First-principles data

Li3SrSiO3N (P-1, triclinic) / r2SCAN meta-GGA / bulk modulus B: 84 GPa